Simulation summary

r2SCAN meta-GGA predicts that an In atom (bonded to 5 O; 3.34 Å from the defect) at interstitial H (charge -1; as H on metal; nearest metals Zn at 1.6 Å, Zn at 1.7 Å, In at 2.9 Å, In at 3.3 Å and Zn at 3.6 Å) in amorphous In-Zn oxide (In:Zn = 2:1) (remark: such values missed their lab check, which had only other elements; a learned potential made the glass; usually not the lowest form at this charge; includes a lasting rearrangement of the glass) has a QCC C_Q for In-115 of -283 MHz and an asymmetry ηQ of the quadrupole coupling tensor of 0.36.